Relaxed structures from a DFT study of interstitial Si near the interface of SiO2 on Si3N4

They can include metastable forms and reference structures, such as a clean host or a free molecule. Learned potentials proposed many of the starting structures, and made any amorphous part.

A periodic cell (H11N81O75Si98, charge +3, net moment 1 μB), relaxed in r2SCAN:
265
Lattice="11.3 0 0 0 11.3 0 0.0291 0.0511 25.4063" pbc="T T T"
O 6.291 10.25 0.084
N 1.869 6.481 0.207
Si 7.047 8.845 0.199
O 9.036 5.939 0.299
Si 5.282 7.299 0.326
O 8.569 9.137 0.267
Si 3.239 9.774 0.333
O 10.705 10.702 0.349
N 10.769 7.905 0.417
O 5.049 5.788 0.648
Si 9.625 2.217 0.651
O 11.09 2.893 0.853
N 4.203 8.428 0.912
N 1.718 9.279 0.874
Si 1.155 1.961 1.009
Si 6.213 4.663 0.995
N 3.8 11.185 1.112
Si 3.504 3.863 1.172
N 8.324 3.101 1.281
Si 5.524 10.997 1.276
Si 10.043 6.643 1.364
O 2.567 2.578 1.465
N 6.305 1.09 1.614
N 5.099 3.479 1.621
N 6.51 7.89 1.668
N 9.277 0.857 1.829
N 11.254 5.537 1.93
Si 1.593 6.144 1.871
Si 10.681 11.178 1.943
Si 7.808 1.612 2.108
N 2.781 4.977 2.245
N 0.731 0.919 2.264
N 7.127 5.269 2.346
Si 5.025 8.559 2.492
Si 1.348 9.211 2.574
Si 5.534 2.199 2.715
Si 8.081 3.912 2.79
N 9.135 7.14 2.822
N 5.297 10.168 2.826
Si 7.395 6.88 2.903
N 11.027 9.784 2.863
Si 3.784 11.091 2.911
N 1.542 7.549 3.008
H 10.302 9.082 2.967
N 7.089 2.599 3.411
Si 11.026 4.655 3.405
H 3.506 7.143 3.493
N 2.432 10.205 3.515
N 4.317 1.33 3.628
N 0.936 3.474 3.682
N 9.535 3.886 3.708
N 4.391 7.572 3.713
Si 0.746 1.755 3.845
Si 2.451 4.282 3.783
H 9.764 1.952 4.105
N 10.492 1.344 4.444
Si 9.669 6.772 4.478
N 6.81 7.406 4.489
N 11.173 6.049 4.571
N 2.446 5.7 4.677
Si 1.365 6.942 4.675
N 1.989 1.186 4.909
N 3.475 3.569 4.957
N 8.443 5.603 5.035
Si 3.546 1.914 5.125
Si 1.908 10.761 5.102
H 7.426 2.52 5.204
Si 5.246 7.229 5.158
Si 9.051 4.078 5.434
N 0.339 10.465 5.661
Si 10.293 0.366 5.775
N 9.261 7.843 5.773
Si 3.317 5.024 5.932
Si 7.794 6.895 5.857
N 8.083 2.773 5.951
N 4.884 5.694 5.991
N 1.868 7.734 6.156
N 3.082 10.196 6.243
N 8.924 10.739 6.252
H 10.869 5.07 6.367
N 5.082 8.315 6.525
H 5.545 10.725 6.459
N 10.176 4.383 6.638
N 4.175 1.595 6.711
Si 3.364 8.569 6.758
Si 9.302 9.134 6.851
Si 4.273 11.189 7.002
N 10.744 0.9 7.31
N 7.022 6.601 7.335
N 2.296 5.209 7.351
Si 5.819 5.306 7.401
Si 0.37 10.691 7.373
Si 7.485 2.534 7.543
N 6.081 3.585 7.646
Si 1.827 6.838 7.703
N 7.715 9.205 7.721
Si 7.999 10.943 7.743
Si 6.351 8.181 7.82
N 6.813 0.917 7.926
N 10.765 9.322 7.911
Si 4.693 2.609 8.119
N 1.638 0.265 8.161
N 0.603 3.211 8.24
Si 10.262 3.843 8.223
N 3.158 7.752 8.283
Si 0.534 1.55 8.407
N 8.941 2.76 8.499
Si 1.973 4.107 8.629
N 4.214 10.907 8.73
N 4.925 5.597 8.807
N 3.299 3.164 8.937
N 0.59 6.987 8.919
N 8.902 11.208 9.187
Si 5.679 0.427 9.251
Si 0.214 8.639 9.272
Si 4.296 7.065 9.372
N 5.62 8.192 9.424
Si 2.589 11.028 9.463
Si 9.402 1.519 9.596
N 10.208 4.909 9.561
H 5.283 5.041 9.574
N 5.127 1.917 9.747
N 1.652 9.607 9.869
N 11.087 1.354 9.976
H 9.394 4.804 10.149
N 1.7 4.855 10.174
Si 0.236 5.772 10.176
N 6.486 10.683 10.296
Si 3.607 2.368 10.475
N 2.417 1.073 10.714
Si 8.07 11.204 10.67
Si 5.842 9.188 10.799
N 10.827 8.725 10.856
N 8.422 1.606 10.989
N 3.816 6.568 10.956
H 8.729 7.059 11.024
Si 2.924 5.083 11.349
Si 0.628 0.949 11.384
Si 1.073 9.29 11.441
Si 9.916 7.556 11.731
N 3.762 3.595 11.794
N 11.121 6.282 11.805
N 4.393 9.294 11.813
O 6.951 8.75 11.955
Si 3.638 7.773 12.147
N 0.883 10.744 12.275
N 8.672 10.778 12.252
N 1.943 8.083 12.362
Si 9.034 1.207 12.511
N 10.729 1.652 12.618
O 2.215 5.49 12.768
Si 1.095 6.652 12.888
Si 7.393 9.959 12.993
N 6.049 11.099 13.058
N 9.56 8.159 13.313
Si 4.554 10.305 13.256
Si 4.466 3.595 13.436
H 10.065 9.031 13.454
O 3.212 11.165 13.541
O 5.632 4.77 13.596
N 4.502 7.19 13.565
O 7.984 1.666 13.702
O 5.313 2.257 13.717
Si 1.641 10.799 13.791
Si 6.456 1.172 14.003
Si 5.868 6.281 14.016
Si 0.066 1.946 14.145
O 7.426 6.696 14.072
O 1.125 3.161 14.183
O 0.752 6.893 14.474
O 0.887 0.625 14.636
Si 8.413 7.957 14.562
N 7.524 9.43 14.645
O 3.495 3.835 14.749
O 1.464 9.453 14.655
N 4.793 9.554 14.866
Si 4.325 7.966 15.064
O 10.247 2.247 15.256
Si 1.418 8.038 15.4
O 6.35 0.515 15.515
Si 2.101 3.387 15.464
Si 6.245 10.178 15.601
O 5.524 6.876 15.737
O 2.959 7.626 15.819
O 9.105 7.763 16.01
O 2.299 1.977 16.282
O 1.341 4.455 16.483
Si 10.218 1.95 16.834
O 0.733 8.236 16.844
O 10.188 5.677 17.01
O 8.725 1.473 17.14
O 5.689 4.789 17.25
O 6.111 9.788 17.188
O 0.026 0.869 17.275
Si 1.635 0.888 17.324
Si 6.01 6.364 17.292
O 1.995 10.576 17.307
Si 9.183 6.891 17.366
Si 0.052 4.65 17.495
O 7.566 6.569 17.616
O 10.571 3.263 17.69
Si 1.335 9.25 17.977
O 4.958 7.186 18.244
O 4.628 2.716 18.413
Si 7.96 1.655 18.532
Si 5.815 3.794 18.535
O 6.828 0.555 18.633
O 7.262 3.117 18.631
Si 5.83 10.624 18.569
O 2.237 1.452 18.723
O 9.76 7.564 18.725
O 4.378 11.326 18.713
Si 3.421 7.031 18.787
O 2.53 8.385 18.785
O 0.067 9.62 18.904
O 0.552 5.114 18.964
Si 3.8 1.489 19.114
Si 10.117 8.865 19.637
O 9.013 1.397 19.711
O 5.717 4.863 19.787
O 8.679 9.602 19.797
O 6.088 9.676 19.864
Si 0.683 4.824 20.545
O 3.698 6.478 20.516
O 3.858 1.852 20.684
O 1.929 3.796 20.741
Si 7.408 9.76 20.814
Si 4.993 5.428 21.094
O 1.15 6.283 21.166
O 10.658 8.752 21.172
Si 8.878 0.925 21.25
O 10.61 4.323 21.256
Si 3.161 3.052 21.5
O 7.587 11.241 21.487
O 10.177 0.055 21.622
O 4.281 4.2 21.82
Si 2.512 6.88 21.752
O 2.781 8.463 21.824
O 8.812 2.338 22.045
O 7.295 8.598 21.951
O 5.805 6.407 22.057
Si 10.835 10.016 22.205
O 1.109 10.425 22.415
Si 9.998 3.372 22.456
O 2.626 2.408 22.849
O 11.215 2.4 22.883
Si 6.885 7.335 22.883
Si 2.165 9.381 23.027
O 2.917 6.156 23.13
O 8.153 6.392 23.213
O 10.097 9.549 23.566
Si 1.277 2.674 23.679
O 9.415 4.232 23.702
O 1.226 8.297 23.788
O 1.154 4.305 23.972
O 3.265 9.908 24.09
Si 8.417 5.294 24.398
Si 2.308 5.355 24.431
N 6.322 7.844 24.446
H 9.46 1.759 24.703
O 1.404 1.591 24.873
O 6.996 4.688 24.933
O 3.409 4.332 25.021
Si 10.103 9.397 25.167
Si 1.121 8.015 25.369

A periodic cell (H11N81O75Si98, charge +1, net moment 1 μB), relaxed in r2SCAN:
265
Lattice="11.3 0 0 0 11.3 0 0.0291 0.0511 25.4063" pbc="T T T"
O 6.319 10.239 0.086
N 1.883 6.467 0.237
Si 7.072 8.831 0.196
Si 5.3 7.292 0.314
O 8.593 9.127 0.26
Si 3.253 9.766 0.325
O 9.072 5.9 0.356
N 10.787 7.895 0.432
O 10.722 10.687 0.352
Si 9.651 2.208 0.661
O 5.061 5.787 0.664
O 11.114 2.884 0.872
N 4.227 8.425 0.907
N 1.74 9.268 0.887
Si 1.178 1.95 1.035
Si 6.228 4.668 1.006
N 3.823 11.176 1.105
Si 3.521 3.849 1.198
N 8.349 3.091 1.286
Si 5.545 10.987 1.272
Si 10.074 6.639 1.391
O 2.587 2.565 1.509
N 6.327 1.082 1.613
N 5.122 3.475 1.633
N 6.535 7.885 1.672
N 9.297 0.844 1.837
Si 1.617 6.14 1.894
Si 10.699 11.164 1.947
N 11.282 5.533 1.956
Si 7.829 1.603 2.111
N 0.742 0.909 2.282
N 2.803 4.97 2.263
N 7.143 5.264 2.361
Si 5.048 8.551 2.487
Si 1.371 9.209 2.581
Si 5.559 2.19 2.717
Si 8.102 3.905 2.792
N 9.159 7.138 2.839
N 5.318 10.162 2.822
Si 7.418 6.879 2.912
N 11.047 9.774 2.869
Si 3.805 11.087 2.906
N 1.563 7.549 3.022
H 10.325 9.069 2.971
N 7.112 2.588 3.412
Si 11.046 4.654 3.424
H 3.533 7.135 3.502
N 2.452 10.209 3.511
N 4.341 1.325 3.623
N 0.952 3.472 3.698
N 9.552 3.89 3.711
N 4.417 7.571 3.714
Si 2.466 4.28 3.798
Si 0.759 1.752 3.861
H 9.779 1.955 4.136
N 10.51 1.346 4.465
Si 9.691 6.769 4.495
N 6.835 7.409 4.494
N 11.195 6.049 4.587
N 2.466 5.702 4.682
Si 1.386 6.946 4.688
N 2.017 1.19 4.904
N 3.501 3.573 4.959
Si 3.572 1.917 5.122
N 8.464 5.602 5.052
Si 1.934 10.766 5.104
H 7.453 2.505 5.213
Si 5.271 7.237 5.166
Si 9.072 4.074 5.44
N 0.369 10.474 5.662
Si 10.324 0.372 5.804
N 9.286 7.844 5.78
N 8.121 2.758 5.947
Si 3.342 5.03 5.939
Si 7.818 6.902 5.868
N 4.908 5.702 5.989
N 1.889 7.744 6.154
N 3.121 10.197 6.217
N 8.958 10.734 6.261
H 5.596 10.756 6.308
H 10.905 5.048 6.367
N 5.11 8.326 6.525
N 10.213 4.357 6.627
N 4.223 1.596 6.685
Si 3.39 8.579 6.759
Si 9.338 9.134 6.864
Si 4.349 11.182 6.94
N 10.774 0.892 7.338
N 2.312 5.214 7.343
N 7.044 6.61 7.339
Si 5.851 5.307 7.399
Si 0.407 10.693 7.381
Si 7.526 2.522 7.546
N 6.125 3.591 7.614
Si 1.845 6.841 7.701
N 7.747 9.203 7.729
Si 6.375 8.191 7.833
Si 8.049 10.943 7.762
N 6.855 0.902 7.891
N 10.8 9.317 7.9
Si 4.731 2.619 8.093
N 1.674 0.258 8.154
N 0.644 3.188 8.215
Si 10.301 3.81 8.213
N 3.183 7.748 8.269
Si 0.563 1.53 8.467
N 8.974 2.739 8.501
Si 1.998 4.097 8.618
N 4.291 10.866 8.643
N 4.955 5.599 8.799
N 3.35 3.19 8.914
N 0.604 6.995 8.902
Si 5.709 0.421 9.207
N 8.931 11.203 9.214
Si 0.256 8.654 9.273
Si 4.313 7.061 9.366
N 5.632 8.189 9.426
Si 2.664 11.019 9.438
N 10.221 4.909 9.521
Si 9.432 1.52 9.646
H 5.272 5.018 9.566
N 5.198 1.931 9.683
N 1.688 9.601 9.854
N 11.112 1.395 10.027
H 9.421 4.774 10.123
N 1.699 4.859 10.144
Si 0.238 5.778 10.147
N 6.483 10.68 10.278
Si 3.671 2.333 10.438
N 2.62 0.992 10.62
Si 8.056 11.211 10.678
N 10.83 8.766 10.833
Si 5.814 9.204 10.797
N 3.799 6.571 10.931
N 8.364 1.614 10.976
H 8.728 7.114 10.95
Si 2.913 5.076 11.325
Si 1.061 9.377 11.432
Si 0.668 1.183 11.528
Si 9.906 7.596 11.687
N 3.763 3.599 11.761
N 11.099 6.306 11.757
N 4.353 9.307 11.79
O 6.901 8.76 11.963
Si 3.601 7.783 12.116
N 1.916 8.115 12.336
N 0.849 10.826 12.253
N 8.59 10.807 12.28
Si 8.901 1.249 12.546
N 10.519 1.702 12.695
O 2.185 5.511 12.726
Si 1.068 6.68 12.844
Si 7.316 9.98 12.999
N 5.965 11.109 13.054
N 9.515 8.18 13.269
Si 4.479 10.308 13.253
Si 4.384 3.61 13.434
H 10.002 9.064 13.411
N 4.472 7.184 13.52
O 5.588 4.751 13.596
O 3.16 11.178 13.575
O 7.816 1.722 13.699
O 5.157 2.243 13.773
Si 1.565 10.877 13.777
Si 6.325 1.177 14.021
Si 5.829 6.269 13.998
O 7.389 6.694 14.025
Si 11.248 2.007 14.153
O 0.986 3.247 14.217
O 0.685 6.917 14.419
Si 8.369 7.959 14.519
O 0.807 0.693 14.639
N 7.469 9.428 14.638
O 1.358 9.5 14.594
O 3.387 3.913 14.714
N 4.747 9.536 14.858
Si 4.278 7.946 15.023
O 10.155 2.296 15.305
Si 1.33 8.088 15.333
O 6.261 0.5 15.523
Si 2.006 3.446 15.457
Si 6.191 10.161 15.606
O 5.473 6.837 15.68
O 2.876 7.649 15.727
O 9.073 7.752 15.957
O 2.276 2.035 16.246
O 1.247 4.456 16.528
O 0.64 8.312 16.765
Si 10.149 1.982 16.868
O 10.147 5.709 17.043
O 8.694 1.396 17.181
O 6.103 9.789 17.196
O 1.932 10.65 17.192
Si 1.61 0.952 17.281
O 11.304 0.958 17.305
O 5.674 4.807 17.288
Si 5.944 6.397 17.289
Si 9.129 6.921 17.342
Si 11.275 4.658 17.553
O 7.513 6.617 17.585
O 10.427 3.304 17.738
Si 1.298 9.319 17.889
O 4.864 7.271 18.106
Si 3.182 6.968 18.313
O 4.635 2.708 18.447
Si 7.919 1.633 18.559
O 7.254 3.105 18.604
Si 5.809 3.807 18.567
O 2.529 8.492 18.583
Si 5.794 10.6 18.585
O 6.779 0.546 18.691
O 2.233 1.476 18.687
O 9.711 7.623 18.686
O 4.342 11.304 18.697
O 0.034 9.68 18.848
O 0.471 5.068 19.035
Si 3.787 1.476 19.106
Si 10.108 8.909 19.594
O 8.965 1.395 19.753
O 8.669 9.639 19.805
O 5.766 4.812 19.853
O 6.074 9.669 19.889
Si 0.724 4.809 20.599
O 3.826 1.777 20.69
O 3.793 6.324 20.736
O 1.971 3.774 20.794
Si 7.399 9.744 20.826
O 10.66 8.762 21.128
Si 5.024 5.344 21.178
O 1.194 6.248 21.234
Si 8.869 0.904 21.283
O 10.655 4.291 21.333
Si 3.203 3.002 21.531
O 7.59 11.207 21.547
O 10.187 0.05 21.634
Si 2.617 6.802 21.755
O 2.807 8.41 21.844
O 4.39 4.049 21.904
O 7.306 8.551 21.941
O 8.828 2.309 22.099
O 5.95 6.239 22.156
Si 10.853 9.998 22.183
O 1.128 10.388 22.402
Si 10.023 3.337 22.502
O 2.637 2.349 22.873
O 11.223 2.351 22.949
Si 6.944 7.285 22.894
Si 2.181 9.334 23.012
O 2.934 6.146 23.21
O 8.267 6.437 23.29
O 10.121 9.529 23.556
Si 1.303 2.638 23.706
O 9.432 4.198 23.751
O 1.226 8.292 23.812
O 1.174 4.264 24.017
O 3.268 9.89 24.087
Si 8.462 5.289 24.433
N 6.352 7.828 24.448
Si 2.32 5.332 24.461
H 9.487 1.737 24.72
O 1.438 1.564 24.911
O 7.023 4.705 24.953
O 3.423 4.307 25.054
Si 10.128 9.38 25.156
Si 1.142 8.001 25.383

A periodic cell (H11N81O75Si98, charge -1, net moment 1 μB), relaxed in r2SCAN:
265
Lattice="11.3 0 0 0 11.3 0 0.0291 0.0511 25.4063" pbc="T T T"
O 6.328 10.104 0.127
Si 6.904 8.585 0.233
N 1.814 6.398 0.317
Si 3.247 9.686 0.302
O 10.532 10.544 0.305
O 9.034 5.842 0.439
N 10.742 7.821 0.425
Si 9.669 2.213 0.685
O 5.015 5.888 0.801
N 4.217 8.318 0.8
O 11.134 2.898 0.906
N 1.706 9.22 0.862
Si 1.194 1.96 1.086
Si 6.15 4.774 1.103
N 3.808 11.107 1.075
N 8.348 3.068 1.29
Si 3.517 3.779 1.347
Si 5.542 10.88 1.273
Si 10.049 6.594 1.442
N 6.303 1.007 1.609
O 2.59 2.496 1.707
N 5.128 3.479 1.743
N 9.292 0.827 1.815
N 6.668 7.933 1.82
Si 10.646 11.084 1.875
N 11.245 5.479 2.011
Si 1.566 6.093 1.956
Si 7.812 1.564 2.071
N 0.694 0.842 2.236
N 2.753 4.928 2.33
N 7.137 5.257 2.447
Si 5.065 8.38 2.363
Si 1.338 9.162 2.564
Si 5.56 2.118 2.732
Si 8.073 3.867 2.799
N 11.009 9.727 2.839
N 5.239 10.021 2.786
N 9.186 7.097 2.914
H 10.3 9.008 2.938
Si 3.79 10.988 2.881
Si 7.43 6.904 2.965
N 1.516 7.514 3.051
N 7.119 2.513 3.406
Si 11.011 4.608 3.471
H 3.662 6.853 3.473
N 2.409 10.161 3.495
N 4.345 1.233 3.629
N 0.902 3.411 3.743
N 9.517 3.847 3.736
N 4.439 7.462 3.68
Si 0.725 1.679 3.842
Si 2.41 4.224 3.852
H 9.746 1.888 4.114
N 10.476 1.277 4.444
N 11.195 5.994 4.644
Si 9.691 6.717 4.558
N 6.857 7.378 4.58
N 2.45 5.66 4.714
Si 1.38 6.913 4.714
N 1.993 1.133 4.884
N 3.47 3.517 4.983
Si 3.556 1.853 5.098
N 8.468 5.555 5.128
Si 1.918 10.707 5.086
H 7.444 2.44 5.204
Si 5.273 7.209 5.163
Si 9.052 4.014 5.455
N 0.35 10.416 5.651
Si 10.301 0.316 5.788
N 8.1 2.696 5.949
Si 7.815 6.851 5.934
N 9.296 7.782 5.854
Si 3.338 4.99 5.955
N 4.896 5.671 6.019
N 1.885 7.711 6.184
N 3.115 10.144 6.201
H 10.912 4.96 6.344
H 5.605 10.7 6.277
N 8.943 10.681 6.268
N 5.097 8.285 6.548
N 10.225 4.267 6.62
N 4.227 1.535 6.654
Si 3.385 8.534 6.786
Si 9.328 9.091 6.9
Si 4.357 11.124 6.905
N 10.764 0.858 7.312
N 2.293 5.186 7.345
Si 5.823 5.28 7.439
N 7.028 6.568 7.406
Si 0.394 10.655 7.363
Si 7.507 2.486 7.545
N 6.107 3.559 7.617
Si 1.841 6.809 7.723
N 7.729 9.167 7.754
Si 8.027 10.906 7.759
N 6.836 0.865 7.882
Si 6.354 8.153 7.866
N 10.793 9.301 7.926
N 1.668 0.218 8.114
Si 4.714 2.569 8.053
N 0.633 3.152 8.229
Si 10.294 3.772 8.217
N 3.185 7.696 8.305
Si 0.558 1.49 8.438
N 8.961 2.71 8.491
Si 1.984 4.07 8.603
N 4.288 10.815 8.612
N 3.321 3.135 8.846
N 4.93 5.561 8.852
N 0.587 6.983 8.907
Si 5.689 0.38 9.192
N 8.91 11.178 9.206
Si 0.274 8.644 9.288
Si 4.309 7.032 9.441
Si 2.66 10.979 9.393
N 10.227 4.872 9.528
N 5.623 8.165 9.468
Si 9.433 1.488 9.624
N 5.164 1.888 9.647
H 5.268 4.982 9.613
N 1.721 9.57 9.843
N 11.111 1.338 9.994
H 9.391 4.805 10.089
N 1.705 4.865 10.115
Si 0.235 5.767 10.15
N 6.461 10.667 10.284
Si 3.63 2.295 10.372
N 2.591 0.955 10.564
Si 8.039 11.213 10.672
Si 5.829 9.178 10.843
N 8.366 1.619 10.949
H 8.768 7.14 10.928
N 10.886 8.768 10.855
N 3.854 6.532 11.031
Si 2.906 5.053 11.31
Si 1.138 9.35 11.445
Si 0.709 1.155 11.477
N 3.679 3.523 11.66
Si 9.935 7.612 11.689
N 11.111 6.303 11.763
O 6.984 8.788 11.948
N 4.422 9.22 11.916
N 0.913 10.823 12.234
Si 3.697 7.69 12.305
N 1.981 8.074 12.337
N 8.622 10.829 12.257
Si 8.938 1.264 12.511
N 10.564 1.714 12.637
O 2.167 5.471 12.71
Si 1.095 6.679 12.846
O 5.574 4.792 12.968
Si 7.347 10.021 12.992
N 5.992 11.133 13.038
Si 4.445 3.621 13.239
N 9.547 8.203 13.254
Si 4.528 10.305 13.318
H 10.079 9.051 13.433
O 3.24 11.258 13.53
O 7.858 1.75 13.657
O 5.23 2.304 13.707
Si 1.652 10.943 13.744
N 4.535 7.092 13.8
O 7.364 6.801 13.915
Si 6.365 1.212 13.984
Si 5.916 6.017 13.965
Si 11.281 2.051 14.096
O 0.967 3.336 14.219
O 0.766 6.958 14.427
O 3.461 3.993 14.525
Si 8.349 8.004 14.461
O 1.51 9.543 14.513
O 0.887 0.778 14.585
N 7.502 9.496 14.621
N 4.774 9.593 14.919
O 10.117 2.256 15.197
Si 2.113 3.567 15.341
Si 4.389 7.977 15.282
Si 1.38 8.172 15.322
O 6.107 5.227 15.391
O 6.305 0.565 15.494
Si 6.242 10.22 15.62
O 2.876 7.773 15.883
O 9.072 7.856 15.892
O 2.45 2.188 16.14
O 5.466 7.42 16.398
O 1.412 4.537 16.497
O 0.5 8.566 16.61
Si 10.117 2.232 16.787
Si 6.279 6.044 16.775
O 10.586 6.089 16.943
O 1.721 10.966 16.937
Si 1.673 1.249 17.21
O 8.774 1.488 17.236
Si 9.268 6.97 17.215
O 6.257 9.939 17.23
O 7.801 6.244 17.322
O 0.111 1.516 17.391
O 10.216 3.709 17.401
Si 0.103 4.809 17.458
Si 1.086 9.665 17.7
O 5.549 5.177 17.905
O 4.765 2.768 18.384
Si 3.064 8.68 18.484
O 2.357 1.613 18.631
Si 7.98 1.729 18.606
O 7.349 3.22 18.564
O 9.604 7.726 18.613
O 11.042 9.968 18.614
Si 5.858 10.694 18.61
O 4.39 0.088 18.662
O 6.814 0.67 18.775
Si 5.886 3.869 18.777
O 0.536 4.958 19.015
Si 3.9 1.585 19.067
O 2.151 7.608 19.374
Si 10.026 9.03 19.47
O 9.004 1.463 19.821
O 8.605 9.708 19.837
O 6.056 9.795 19.957
O 5.87 4.375 20.305
Si 0.748 4.719 20.599
O 3.924 6.179 20.561
O 3.978 1.896 20.653
O 1.923 3.608 20.745
Si 2.571 7.017 20.805
O 10.724 8.81 20.936
Si 7.378 9.791 20.898
Si 8.935 0.91 21.338
O 10.652 4.286 21.341
Si 4.999 5.258 21.325
O 1.339 6.08 21.288
Si 3.187 2.978 21.547
O 7.648 11.234 21.636
O 10.265 0.047 21.664
O 2.912 8.257 21.806
O 7.276 8.561 21.962
Si 10.909 9.936 22.112
O 8.903 2.29 22.189
O 4.148 4.148 22.153
O 5.967 6.216 22.163
O 1.2 10.208 22.342
Si 10.033 3.391 22.569
O 2.611 2.175 22.797
Si 6.9 7.289 22.921
Si 2.224 9.126 22.975
O 11.269 2.516 23.11
O 8.235 6.478 23.372
O 10.197 9.389 23.46
Si 1.432 2.759 23.707
O 9.373 4.247 23.778
O 1.515 4.441 23.755
O 1.276 8.1 23.796
O 3.704 6.447 23.992
O 3.262 9.763 24.054
N 6.143 7.729 24.392
Si 8.39 5.311 24.501
Si 2.567 5.395 24.576
H 9.544 1.757 24.735
O 1.574 1.739 24.956
O 6.949 4.742 25.038
Si 4.725 7.111 25.122
Si 9.999 9.222 25.058
O 3.413 4.161 25.199
O 8.47 8.855 25.304
Si 1.099 7.932 25.384
